Simulation summary

optPBE-vdW predicts that In₃Sn (I4/mmm) (remark: doubtful: it includes the strain energy of another functional's geometry) has a heat of formation of 0.03 eV/atom.

BEEF-vdW gives Ca₂RhZn₃ (P6₃/mmc) (remark: doubtful: it includes the strain energy of another functional's geometry) a heat of formation of -0.41 eV/atom.

mBEEF gives InSn₂Sb (I-42d) (remark: doubtful: it includes the strain energy of another functional's geometry) a heat of formation of 0.00 eV/atom.

r2SCAN+D3(BJ)-ATM gives BaPdCl4 (Pbcn) a heat of formation of -1.85 eV/atom.

GGA-PBEsol predicts that Hf₃TiO₈ (Immm) has a heat of formation of -3.39 eV/atom.

rev-vdW-DF2 predicts that Sb₄Se₃Te₃ (Cm) has a heat of formation of -0.21 eV/atom.

r2SCAN meta-GGA gives Ca₄InSnGe₄ (P4/m) a heat of formation of -0.62 eV/atom.

MACE-MPA-0 (machine-learned potential) predicts that IrRh₃Co₄Al₈ (P4/mmm) has a heat of formation of -0.81 eV/atom.

r2SCAN meta-GGA predicts that YTiO₃ (R3c) has a heat of formation of -3.49 eV/atom.

BLYP gives Ni₆Cu₅Al (Immm) (remark: doubtful: it includes the strain energy of another functional's geometry) a heat of formation of -0.06 eV/atom.

GGA-PBEsol gives Zr8Ga4B3C (R-3m) a heat of formation of -0.58 eV/atom.

SevenNet-l3i5 (machine-learned potential) predicts that Y₃AuZn₂ (P-3m1) has a heat of formation of -0.55 eV/atom.

GGA-PBEsol predicts that Hf₄GeC₂Bi (P-6m2) has a heat of formation of -0.77 eV/atom.

TM gives Zr₂MoGe₂ (P4/mbm) a heat of formation of -0.82 eV/atom.

revTPSS predicts that ZnHgBa₄Cu₂O₈ (I4/mmm) (remark: doubtful: it includes the strain energy of another functional's geometry) has a heat of formation of -1.71 eV/atom.

r2SCAN meta-GGA predicts that Sr₂AgPdNi₂Au₆ (C2) has a heat of formation of -0.38 eV/atom.